First-principles data

At the r2SCAN+rVV10 level, substitutional Cr on the Al site in delafossite CuAlO2 (space group R-3m, rhombohedral) (substituted fraction x = 1/16) shows a net spin moment of the cell of 3 μB and a largest spin moment on one atom of 2.553 μB.